Calculated properties

Within ωB97M-V/SMD//B3LYP-D4, the aqueous cleavage of the Zr-O bond of Zr(OH)3-OSi(OH)3 (a cluster model of a silicate of Zr) by F⁻ (3 further explicit waters, etchant at 1 mol/L, a path on which the metal first binds the new group) (remark: this method missed its lab check; includes the metal's uptake of water; the metal may hold too few waters; forms with a further bridge, which can be much lower, were left out) is found to have a ΔE_elec of the reactant complex vs. separated reactants of -134.7 kJ mol⁻¹, a ΔE_elec of TS1 (Zr-F formation) vs. separated reactants of -94.8 kJ mol⁻¹, a ΔE_elec of Int1 (incoming non-aqua ligand coordinated to the metal, bond not yet cleaved) relative to infinitely separated reactants of -156.5 kJ mol⁻¹, an electronic energy of the transition state involving 2 hydrogen transfers (TS2) referenced to the infinitely separated reactants of -99.3 kJ mol⁻¹, an electronic energy of the second reaction intermediate referenced to the free reactants (before bond cleavage, metal bearing a new non-water ligand) of -122.6 kJ mol⁻¹ and an electronic energy of the third saddle point (Zr-O breaking) relative to the separated-reactant limit of -104.2 kJ mol⁻¹.
Hf on Si's site in β-Si3N4 (P63/m) was studied in DD-RSH-CAM (remark: spin-orbit coupling matters here, and is left out; less sure for a partly filled d or f shell), where its acceptor ionization energy (0/-) equals 5.42 eV, its E_CBM - E(0/-) equals 1.46 eV, its E(-/2-) - E_VBM equals 5.76 eV and its E_CBM - E(-/2-) equals 1.13 eV.
A C atom (in CF2; bonded to 2 F, and to Si and Co of the surface) of reacted CF3 (split into CF2 (on Co and Si) and F (on Si)) on clean CoSi₂(111) surface with Si–Co–Si trilayer termination (0.91 nm⁻² coverage) was studied in RPBE ΔSCF on r²SCAN+rVV10 geometries (remark: its lab check passed, but had no case like this; other products may be lower), where its C 1s BE (vs. E_F, one-point calibration to experiment) equals 286.54 eV.
An O atom (bonded to 1 In, 1 Ga and 1 Zn; 3.48 Å from the defect) at an O vacancy (charge 0; the missing O was bonded to 1 Ga and 2 Zn; nearest metals Ga at 1.5 Å, Zn at 1.7 Å, Zn at 2.8 Å, In at 3.1 Å and Ga at 3.6 Å) in reduced-density amorphous InGaZnO₄ (ρ = 4.75 g cm⁻³) was studied in r²SCAN (remark: not checked against measurements; a learned potential made the glass; with the core hole its sign may differ), where its initial-state O 1s core-level binding energy shift relative to the O average in the defect-free film equals -0.43 eV and its initial-state O 1s core-level shift (CLS) from the same atom's binding energy in the pristine structure equals 0.05 eV.
Within DD-PBE0 on HSE06 geometries, silicon-site boron (B_Si) in zircon-type HfSiO₄ (charge 0, spin 1/2, about Cs symmetry, nucleus: Hf with 8 O at 2.12 to 2.31 Å, 4.42 Å from the atom with the most spin) (remark: the isotropic part lacks core polarization) is found to have an isotropic hyperfine coupling constant of ¹⁷⁷Hf of -1.91 MHz and an axial part (A∥ − A_iso)/2 of the ¹⁷⁷Hf hyperfine tensor of -0.06 MHz.
the gas-phase reaction HfCpCl3 + Si(OH)(CH3)(OSiH3)2 → Hf(OSi(CH3)(OSiH3)2)CpCl2 + HCl (second reactant: a molecular model of a silanol beside a methyl; surface modeled: a low-k organosilicate) was studied in transition-state theory with Eckart tunneling on ωB97M-V//ωB97X-D3(BJ) (remark: not checked against measurements; overstated, as the saddle lies below the reactants), where its log10 of the reaction efficiency k/k_coll at 100 °C in the high-pressure limit equals -7.2, its log10 of the reaction efficiency k/k_coll at 200 °C in the high-pressure limit equals -7.5, its log10 of the reaction efficiency k/k_coll at 300 °C in the high-pressure limit equals -7.6 and its log10 of the reaction efficiency k/k_coll at 400 °C in the high-pressure limit equals -7.7.
Within PBE0-D3(BJ)//ωB97X-D3(BJ), gaseous V(NH2)2 (name: diamidovanadium) (remark: not checked against measurements; a ground state's spin is unsure; the ion may have a lower form) is found to have an AEA of 0.34 eV and a VDE (anion) of 0.76 eV.
Within harmonic transition-state theory on rev-vdW-DF2, splitting of chemisorbed or physisorbed CH₃NH₂ into CH₃* + NH₂* on aluminum-terminated θ-CuAl₂(001) (remark: this method missed its lab check on barriers) is found to have a log10 k_fwd (s⁻¹) at 200 °C of -6.3, a log10 k_fwd (s⁻¹) at 300 °C of -2.8, a log10 k_fwd (s⁻¹) at 400 °C of -0.4, a lg(k_rev/s⁻¹) at 300 °C, site-normalised, unit coverages of -12.9 and a common logarithm of the reaction probability per molecule striking the surface from the gas at 300 °C of -10.2.
gaseous SiH2(NH3) was studied in PBE0-D3(BJ), where its total dipole moment equals 5.34 D, its ε_HOMO equals -5.29 eV, its calculated HOMO–LUMO gap equals 4.21 eV, its E_ZPE equals 141.7 kJ mol⁻¹, its standard molar entropy S°_m(298 K) equals 267 J/(mol K) and its harmonic vibrational frequency of the most intense IR band equals 1997 1/cm.
Within HSE06, interstitial H next to interstitial N in monoclinic HfO2 (P21/c) (charge +1, spin 1/2, about C1 symmetry, nucleus: O with 1 N at 1.35 Å and 3 Hf at 2.17 to 2.33 Å, 1.35 Å from the atom with the most spin) (remark: this charge is never the stable one) is found to have a principal component of A(¹⁷O) with the smallest absolute value of 10.7 MHz, an intermediate-magnitude principal value of the ¹⁷O hyperfine tensor of 14.5 MHz, a largest-magnitude principal value of the ¹⁷O hyperfine tensor of -86.7 MHz and a core correction A_1c to the ¹⁷O Fermi-contact hyperfine coupling of 25.5 MHz.
AsH3 adsorbed on Cl-terminated Si₀.₅Ge₀.₅(100)-(2×1) (one Cl per dimer atom) (surface cell area 1.22 nm²) was studied in transition-state theory on HSE06-D3(BJ)//r²SCAN+rVV10 (remark: not checked against measurements; one random arrangement of the alloy), where its log10 of the first-order rate constant for molecular desorption in s⁻¹ at 150 °C equals 12.6, its log10 of the first-order rate constant for molecular desorption in s⁻¹ at 250 °C equals 12.8, its log10 of the first-order rate constant for molecular desorption in s⁻¹ at 350 °C equals 13.0 and its log10 of the first-order rate constant for molecular desorption in s⁻¹ at 450 °C equals 13.0.
Within RPBE, MoNi3 (Pmmn) (with the a axis shorter than b) (remark: not checked against measurements) is found to have a (ρ₀λ)_a, constant mean free path of 21.0 ×10⁻¹⁶ Ω m², a ρ₀λ product along b (constant mean free path approximation) of 4.98 ×10⁻¹⁶ Ω m², a ρ₀λ product along c (constant mean free path approximation) of 29.4 ×10⁻¹⁶ Ω m² and a direction-averaged ρ₀λ product (constant mean free path approximation) of 10.6 ×10⁻¹⁶ Ω m².